Simulation summary

compound; system; functional; remark; average bond length d_avg of surface N coordinated to 3 metal atoms [Å]; mean Bader charge qB of μ_3-N at the surface [e]; average bond length d_avg of surface N coordinated to 4 metal atoms [Å]; mean Bader charge qB of μ_4-N at the surface [e]
free-standing (100) film of 3 cation layers cut from body-centred tetragonal (P42/mnm) AlN; indexed with a = 5.3 Å, b = 5.3 Å, c = 3.1 Å, no adsorbates; r2SCAN+rVV10; not checked against measurements; 1.79; -2.35; 1.87; -2.42